RbGaH2AsO4F3 in #15 / r2SCAN / ε_∞: 2.31 / ε_ionic: 4.02 / real part of the refractive index: 1.52 / optical birefringence: 0.055 / reflectivity below the band gap: 0.043 / electronic part of the polarisability (α_el): 11.6 Å³ per formula unit